Within PET-OMAD-S+D3(BJ) (machine-learned potential), LiCuInAlTe2S2 (P1) is found to have a transverse acoustic velocity v_T in polycrystalline form of 2.011 km/s and an elastic-constant Debye temperature T_D of 235.3 K.
Within PBEsol, Al3P2As (P-4m2) is found to have a transverse acoustic velocity v_T in polycrystalline form of 3.921 km/s and an elastic-constant Debye temperature T_D of 469.2 K.
Within BEEF-vdW, Cu2CdSiS2Te2 (C2) is found to have a transverse acoustic velocity v_T in polycrystalline form of 2.129 km/s and an elastic-constant Debye temperature T_D of 244.6 K.
Within PBEsol, SrCa3Se4 (Pm-3m) is found to have a transverse acoustic velocity v_T in polycrystalline form of 2.835 km/s and an elastic-constant Debye temperature T_D of 313.7 K.
Ba4LiAg3P4 (Imm2) was studied in PBEsol, where its transverse acoustic velocity v_T in polycrystalline form equals 2.515 km/s and its elastic-constant Debye temperature T_D equals 284.1 K.
Hg4TeSe3 (P-43m) was studied in PET-OMat-S (machine-learned potential), where its transverse acoustic velocity v_T in polycrystalline form equals 1.399 km/s and its elastic-constant Debye temperature T_D equals 146.8 K.
Within r2SCAN, CoNi5 (P-62m) is found to have a transverse acoustic velocity v_T in polycrystalline form of 3.126 km/s and an elastic-constant Debye temperature T_D of 475.6 K.
Within MACE-MPA-0 (machine-learned potential), MgPb2SnSe3S (Pm) is found to have a transverse acoustic velocity v_T in polycrystalline form of 1.481 km/s and an elastic-constant Debye temperature T_D of 164.9 K.
Ag2Ga2SeTe3 (C2) was studied in HSEsol, where its transverse acoustic velocity v_T in polycrystalline form equals 1.815 km/s and its elastic-constant Debye temperature T_D equals 199.1 K.
NbW3Mo6 (Amm2) was studied in PET-OMat-S (machine-learned potential), where its transverse acoustic velocity v_T in polycrystalline form equals 3.066 km/s and its elastic-constant Debye temperature T_D equals 403.6 K.
Within HISS, La2Br4ICl (Amm2) is found to have a transverse acoustic velocity v_T in polycrystalline form of 1.200 km/s and an elastic-constant Debye temperature T_D of 120.6 K.
Al3SbAs2 (I-4m2) was studied in PBEsol, where its transverse acoustic velocity v_T in polycrystalline form equals 2.996 km/s and its elastic-constant Debye temperature T_D equals 340.2 K.
Within HSE12s, Y4BiAsO4 (Cmmm) is found to have a transverse acoustic velocity v_T in polycrystalline form of 2.426 km/s and an elastic-constant Debye temperature T_D of 302.1 K.
FeRhAl2 (P4/mmm) was studied in HSE06, where its transverse acoustic velocity v_T in polycrystalline form equals 4.324 km/s and its elastic-constant Debye temperature T_D equals 616.8 K.
ScAl4Sb4P (I-4) was studied in PBEsol, where its transverse acoustic velocity v_T in polycrystalline form equals 2.081 km/s and its elastic-constant Debye temperature T_D equals 229.3 K.
InSb2O4Br (P4/mmm) was studied in PBEsol, where its transverse acoustic velocity v_T in polycrystalline form equals 2.514 km/s and its elastic-constant Debye temperature T_D equals 334.8 K.
Within r2SCAN, Cd2Mg3ZnS6 (P1) is found to have a transverse acoustic velocity v_T in polycrystalline form of 2.523 km/s and an elastic-constant Debye temperature T_D of 297.0 K.
Ba4Zn2Sb3P (Cm) was studied in PBEsol, where its transverse acoustic velocity v_T in polycrystalline form equals 1.827 km/s and its elastic-constant Debye temperature T_D equals 189.4 K.
Rb4Pd2SeS3 (Cm) was studied in MACE-MPA-0 (machine-learned potential), where its transverse acoustic velocity v_T in polycrystalline form equals 1.732 km/s and its elastic-constant Debye temperature T_D equals 189.6 K.
Within PET-OMat-S (machine-learned potential), Ti3Fe6InGa2 (Immm) is found to have a transverse acoustic velocity v_T in polycrystalline form of 3.275 km/s and an elastic-constant Debye temperature T_D of 461.7 K.
Within PET-OMat-S (machine-learned potential), Ba4Sr2Te3S3 (Cm) is found to have a transverse acoustic velocity v_T in polycrystalline form of 2.108 km/s and an elastic-constant Debye temperature T_D of 209.3 K.
Within PET-OMat-S (machine-learned potential), Ir2RhCo2 (Cmcm) is found to have a transverse acoustic velocity v_T in polycrystalline form of 3.105 km/s and an elastic-constant Debye temperature T_D of 436.0 K.
SrCa4O5 (C2/m) was studied in PBEsol, where its transverse acoustic velocity v_T in polycrystalline form equals 4.383 km/s and its elastic-constant Debye temperature T_D equals 596.5 K.
Mn2CdZnO4 (I-42m) was studied in r2SCAN (remark: not the ground state), where its transverse acoustic velocity v_T in polycrystalline form equals 2.067 km/s and its elastic-constant Debye temperature T_D equals 292.7 K.
Au2Cu (I4/mmm) was studied in r2SCAN, where its transverse acoustic velocity v_T in polycrystalline form equals 1.254 km/s and its elastic-constant Debye temperature T_D equals 169.8 K.
Within PBEsol, GaTaO4 (gallium tantalate) (Cmmm) is found to have a transverse acoustic velocity v_T in polycrystalline form of 3.565 km/s and an elastic-constant Debye temperature T_D of 533.8 K.
Cd2Zn2STe3 (Pmm2) was studied in PBEsol, where its transverse acoustic velocity v_T in polycrystalline form equals 1.836 km/s and its elastic-constant Debye temperature T_D equals 200.8 K.
CuSn4 (Ccce) was studied in PBEsol, where its transverse acoustic velocity v_T in polycrystalline form equals 1.515 km/s and its elastic-constant Debye temperature T_D equals 178.0 K.
TlSbCl6 (C2/m) was studied in PBEsol, where its transverse acoustic velocity v_T in polycrystalline form equals 0.934 km/s and its elastic-constant Debye temperature T_D equals 98.52 K.
Within PBEsol, InGa3Sb4 (Pmm2) is found to have a transverse acoustic velocity v_T in polycrystalline form of 2.216 km/s and an elastic-constant Debye temperature T_D of 236.1 K.
Within Stillinger-Weber (force field), Cd2Hg4Te3SSe2 (P1) is found to have a transverse acoustic velocity v_T in polycrystalline form of 1.623 km/s and an elastic-constant Debye temperature T_D of 174.0 K.
BiSbIn2O6 (Pmn21) was studied in PBEsol, where its transverse acoustic velocity v_T in polycrystalline form equals 2.594 km/s and its elastic-constant Debye temperature T_D equals 363.3 K.